adatom of O on free-standing puckered monolayer SnSe
functional: dielectric-dependent range-separated hybrid r²SCAN
remark: the same atoms are lower as another defect; one charge is never the lowest in HSE06 (negative U); an unsure charge correction; such values missed their lab check
charge-state transition level (-1/-2) referenced to the VBM: 0.94 eV
charge-state transition level (-1/-2) under the CBM: 1.25 eV
ε(-1/-2) vs. vacuum: -4.14 eV

a-In–Ga–Zn–O with cation ratio In:Ga:Zn = 10:1:1, O atom (bonded to 4 In at 2.09 to 2.22 Å), defect-free quenched configuration #4
functional: r2SCAN meta-GGA
remark: such values missed their lab check; a learned potential made the glass
C_Q (e²qQ/h) of ¹⁷O: -2.09 MHz
EFG asymmetry parameter η: 0.80

diamond cubic Si (Fd-3m), vacancy of Si next to interstitial Cl, net spin 1 μB at charge +2 and 0 μB at charge +1
functional: HSE06 hybrid DFT
remark: may be a broken-symmetry spin state; such barriers missed their lab check, and real ones can be far lower
classical hole trapping barrier from configuration-coordinate potential energy curves, defect charge +1 before capture: 0.02 eV
Marcus barrier for valence-band hole capture by the +1 charge state: 0.02 eV

gaseous pivalic acid (tBuCOOH), C atom (bonded to 3 H and C; one of 3 alike), molecule in vacuo
functional: r²SCAN+rVV10
C–H bond length: 1.09 Å
d(C–C): 1.54 Å

antipolar Pbca ZrO₂ (201) slab in vacuum (3 cation layers), indices based on a 10.1 × 5.3 × 5.1 Å unit cell, bare surfaces
functional: r²SCAN+rVV10
remark: not checked against measurements; the film left that phase as it relaxed, and what it became depends on the search
half the slab's total excess 2D stress along the 5.26 Å lattice vector (tensile positive): -1.15 N/m
excess stress per surface transverse to the 5.26 Å cell edge (positive values tensile): 5.93 N/m
excess shear stress abs(σ12) per slab surface (axis 1 along the 5.26 Å lattice vector): 0.50 N/m

C₂H₂* → 2 CH* on Rh(111)
functional: optB88-vdW//rev-vdW-DF2
remark: not checked against measurements
ΔEr (each adsorbed species calculated separately): -0.40 eV

porous OSG (SiCOH) network of composition Si₂₇C₁₈O₄₅H₅₄ with three Si atoms for every two methyl groups, reaction Si-CH3 + H2O → Si-OH + CH4 of one molecule with one Si-CH3 bond, at a typical Si–C linkage of 1.84 Å, target Si bonded to 3 O and 1 C, leaving C to 3 H and 1 Si, with Si–C–X angles of 111°, 111° and 111°
functional: r²SCAN+rVV10
remark: barely checked against measurements; the glass is a bond-switching model; probably about 0.2 eV too low, to judge by coupled cluster on molecules
ETS (vs. free gas + empty glass): 1.83 eV
activation barrier ΔE‡ referenced to the molecule's most stable precursor state at the bond: 2.29 eV

near-interface oxygen vacancy in a-Al₂O₃/a-InGaZnO₄, at a depth of 6.6 Å in amorphous InGaZnO₄ from interface 2, with 2 Ga, 1 In and 1 Zn nearest neighbors
functional: HSE06 hybrid DFT
remark: one site in one model
total spin magnetization in charge state +2: 0.00 Bohr magnetons
shortest distance between neighbouring atoms across the vacancy, Ga-Zn, charge state +2: 3.01 Å

monoclinic (P21/c) ZrO₂ with La on 6.25% and Al on 6.25% of cation sites and compensating vacancies on 3.12% of O sites, zero pressure, one Zr₂₈La₂Al₂O₆₂ SQS
functional: r2SCAN meta-GGA
remark: not checked against measurements
smallest pseudocubic lattice constant: 5.178 Å
intermediate-length cell edge in the pseudocubic setting: 5.231 Å
longest pseudocubic lattice parameter: 5.301 Å

a-Si₃N₄ slab terminated by NH₂ (4.3 nm⁻²) and NH (4.3 nm⁻²), reaction [C4H11O3Si]* + Mo(CO)6 → [C4H11O3Si]Mo(CO)5* + CO at a full inhibitor layer of butyltrihydroxysilane (bound by Si(nBu)(OH)3 + NH2* → SiC4H11O3* + NH3; 3.4 per nm²), less one molecule per cell,, simulation cell cross-section 1.16 nm²
functional: HSE06-D3(BJ)//r²SCAN+rVV10
remark: not checked against measurements; its edge-sharing tetrahedra may be unusually reactive; one patch of a glass that a learned potential made; the reference layer relaxed to a lower form; the slab has a lower form
reaction energy before product desorption, relative to the separated reactants: 0.10 eV

amorphous InGaZnO4, O atom (bonded to 2 In, 1 Ga and 1 Zn; 3.36 Å from the defect) at interstitial H (charge -1; as a hydroxyl; nearest metals Zn at 2.3 Å, Ga at 2.5 Å, Zn at 2.8 Å, Ga at 2.9 Å and Ga at 3.2 Å)
functional: HSE06 on r²SCAN geometries
remark: such values missed their lab check; a learned potential made the glass; it may ionize in a larger cell; metals trap two of the electrons, and in HSE06 such forms are almost never as stable as charge +1; includes a lasting rearrangement of the glass
C_Q (e²qQ/h) of ¹⁷O: 1.13 MHz

polar orthorhombic (Pca21) HfO2 with Ce on 6.25% of the cation sites, (111) film at 0% biaxial strain, one quasi-random Hf30Ce2O64 cell
functional: DFT-LDA
remark: not checked against measurements
theoretical band gap (counting any defect levels): 2.15 eV